Simulation summary

Task: estimate the PBE+D3 result for antifluorite Na2Se.
Answer: mean electron effective mass 0.23 electron masses

Task: estimate the DFT (LDA) result for wurtzite ZnO (P63mc) (+2.4% (0001) biaxial strain).
Answer: mean electron effective mass 0.15 electron masses
In experiments on unstrained ZnO (wurtzite, P63mc), the electron mass is 0.27 m_e.

Task: estimate the DFT-PBEsol result for O3-ScNaO2 (+1% (0001) biaxial strain).
Answer: mean electron effective mass 1.16 electron masses

Q: What does DFT-r2SCAN give for sphalerite (ZnS) (+1.5% (001) biaxial strain)?
A: The mean electron effective mass is 0.19 electron masses.
Experimentally, unstrained ZnS (cubic, F-43m) has an electron mass of 0.34 m_e.

Task: estimate the DFT-PBEsol result for ordered Sc0.25In0.25Al0.5N (P4mm) (remark: doubtful).
Answer: mean electron effective mass 0.26 electron masses

Q: What does DFT-PBE give for perovskite TaKO3 (at 10 gigapascals)?
A: The mean electron effective mass is 0.39 electron masses.
Measurements on TaKO3 (perovskite, Pm-3m) at ambient pressure find an electron mass of 0.8 m_e (density-of-states, Seebeck coefficient).

Q: What does DFT-PBE give for 3C-SiC (F-43m)?
A: The mean electron effective mass is 0.29 electron masses.
Measurements on SiC (F-43m) find an electron mass of 0.31 m_e (zincblende).

Task: estimate the DFT (LDA) result for antifluorite K2Te (+2% biaxial strain in (001), no Poisson relaxation).
Answer: mean electron effective mass 0.28 electron masses